Simulation summary

Crystal & Space group & Functional & Average electron effective mass [m_0] \\
\hline
hexagonal Ag$_5$KS$_3$ & P$\bar{6}$2c, hexagonal & DFT (r2SCAN) & 0.19 \\